DFT results

the reaction Ir(CH2CHCH2)3* + O* → Ir(CH2CHCH2)2* + CH2CH(CH2)O* on Ir(211) by rev-vdW-DF2 (remark: this method missed its lab check; the path may rise further; a much lower path may exist; only an estimate, as no saddle converged; further bonds break past the saddle) → energy barrier measured from the isolated adsorbed reactants 5.69 eV
otherwise Br-covered Si(001)-2×1, reaction SiH2Cl2(g) → SiHCl2* + H* (dissociative adsorption) at the two atoms of one dimer (bare Si and bare Si), 2.36 nm² cell by transition-state theory on HSE06-D3(BJ)//r²SCAN+rVV10 with a ωB97M-V cluster correction (remark: r2SCAN+rVV10 missed its lab check on barriers) → log10 k (s⁻¹) for barrier crossing from the adsorbed state, 800 °C 9.6, log10 k (s⁻¹) for barrier crossing from the adsorbed state, 1000 °C 10.0
polar orthorhombic (Pca21) ZrO2 with Ti on 6.25% of the cation sites, (111) film at -3% biaxial strain, one quasi-random Zr30Ti2O64 cell, single domain, axis 1 the long one and 3 along the polarization as counted from fluorite by r2SCAN (remark: not checked against measurements) → effective thin-film piezoelectric coefficient d33,f (substrate-clamped, along the surface normal) -4.44 pm/V
wurtzite aluminium nitride (P6_3mc, hexagonal), point defect C_Al, in its lowest form at each charge by HSE06 (remark: not checked against measurements) → lowest eigenvalue of the elastic dipole tensor in charge state 0 (positive for lattice expansion) -13.9 eV, P_2 (q = 0), elastic dipole tensor eigenvalue with P_1 ≤ P_2 ≤ P_3 (positive for expansion) -13.5 eV, highest principal component of the elastic dipole tensor, P_max (charge state 0, positive for expansion of the host) 2.5 eV
gas-phase DEA reaction e⁻ + CoF → Co⁻ + F by PBE0-D3(BJ)//ωB97X-D3(BJ) (remark: not checked against measurements; a ground state's spin is unsure) → thermochemical onset at 0 K 3.66 eV
MoOCl* → MoCl* + O* on Mo(110) by harmonic transition-state theory on RPBE//rev-vdW-DF2 → log10 of the forward rate constant in s⁻¹ at 200 °C 7.7, log10 of the forward rate constant in s⁻¹ at 300 °C 8.6, log10 of the forward rate constant in s⁻¹ at 400 °C 9.2, log10 of the backward rate constant in site⁻¹ s⁻¹ at 300 °C and unit coverages 7.7
regular hafnium-oxygen bond near the interface of amorphous HfO2 on amorphous InGaZn4O7, 0.9 Å into the amorphous HfO2 from interface 1, total charge 0, reaction: Hf-O + H2 → Hf-H + H-O by HSE06 (remark: one path at one site in one model; the reactants have a lower arrangement; not checked against measurements) → IS energy referenced to the separated reactants, neutral site and gas-phase H2 1.15 eV
low-density amorphous InGaZnO4 (5.24 g/cm³), O atom (bonded to 1 In and 2 Ga; 3.16 Å from the defect) at an O vacancy (charge 0; the missing O was bonded to 2 In and 2 Zn; nearest metals In at 1.7 Å, Zn at 1.9 Å, In at 2.1 Å, Zn at 2.1 Å and Ga at 3.4 Å) by HSE06 on r²SCAN geometries (remark: such values missed their lab check; a learned potential made the glass) → nuclear quadrupole coupling constant C_Q of ¹⁷O 5.16 MHz